formula	system	functional	remark	mean Mo-Ta bond length between added atoms and the substrate [Å]
bcc Mo(100) under a thin melt-quenched Ta layer	30 atoms/nm² layer, averaged over 2 samples, 159 Å² surface cell	DFT (r2SCAN)	a learned potential made the layer; the bare face reconstructs in this cell	2.94